Calculated properties

r2SCAN predicts that tetragonal Pb3Ti2O7 [I4/mmm] has a ΔE(VB1–VB2) of 0.18 eV.

r2SCAN gives orthorhombic CaMgPtGa [Cmc21] a shear modulus of elasticity of 26.6 GPa, a modulus of elasticity in tension of 69.6 GPa, a Poisson's ratio σ of 0.31, a mass per unit volume of 6.63 g/cc, a hydrostatic bulk modulus of 58.7 GPa and a universal anisotropy index (5G_V/G_R + K_V/K_R − 6) of 1.7.

HSE06 gives tetragonal CdZrWO6 [P42nm] a theoretical energy gap of 3.76 eV.

In the lab, CsHSO4 (P21/c) shows a formation enthalpy of -1145 kJ/mol (298 K). r2SCAN predicts that monoclinic CsHSO4 has a formation energy per atom of -1.67 eV per atom.

r2SCAN gives hexagonal HfTiCAs [P-6m2] a volume of 14.6 Å^3/atom.

r2SCAN predicts that cubic Cu7As [Fm-3m] has a plasma frequency ω_p of 5.89 eV, a square root of the mean-square Fermi velocity of 7.94 ×10⁵ m/s and a product of resistivity and mean free path of 11.8 ×10⁻¹⁶ Ω m².

r2SCAN gives monoclinic Pd7Au5 [C2/m] an unscreened Drude ħω_p of 4.82 eV, a minimum principal-axis bare plasma energy ħω_p,min of 3.85 eV, a first (lowest) plasmon energy of 23.03 eV, a plasmonic figure of merit −ε′/ε″ at 633 nm of 0.44, a fraction of incident sunlight absorbed by an opaque specimen of 34 % and a T_lum (film thickness 10 nm) of 25 %.

r2SCAN predicts that orthorhombic CaMg2Ir [Pnma] has a hyperbolic spectral bandwidth Δ(ħω) of 0.00 eV and a mean imaginary dielectric constant ε₂ due to interband transitions at wavelengths of 800 to 2500 nm of 35.

r2SCAN+rVV10 predicts that FrK4I5 [Immm] has an average volume of francium atoms by Bader partitioning of 44.6 Å^3, an average volume of potassium atoms by Bader partitioning of 23.9 Å^3 and an average volume of iodine atoms by Bader partitioning of 64.2 Å^3.

r2SCAN shifted to the HSE06 gap gives monoclinic RbTlHg2F8 [P2/m] a direct optical absorption onset E_onset at 1 μm⁻¹ of 4.17 eV, a theoretical onset energy in excess of the band gap E_g of 0.61 eV, a direct optical absorption onset E_onset at 10 μm⁻¹ of 5.13 eV, a linear absorption coefficient (direct transitions, 589 nm) of 0.00 per μm and an ideal solar cell efficiency η (thickness L = 0.5 μm, direct absorption) of 0.0 %.

r2SCAN gives monoclinic Na5Hf2F13 [C2/m] a ΔE(VB1–VB2) of 0.00 eV.

r2SCAN gives orthorhombic La12Ni5In [Immm] a shortest Ni–Ni bond length of 2.69 Å, a La–Ni nearest-neighbor distance of 2.77 Å and a La–In nearest-neighbor distance of 3.56 Å.